Calculated properties

compound & case & method & remark & surface stress along the 5.09 Å cell edge (tensile positive) [N/m] & τ$_{⊥}$ (surface stress normal to the 5.09 Å cell edge, tension positive) [N/m] & absolute shear surface stress along the 5.09 Å lattice vector [N/m] \\
\hline
a free-standing (010) film of 6 cation layers cut from polar orthorhombic (Pmn21) HfO2 & indexed on a 3.4 × 5.1 × 3.8 Å cell, with 1 H2O taken up on each face per 26 Å² cell & r2SCAN+rVV10 & not checked against measurements & 1.61 & 1.63 & 0.17 \\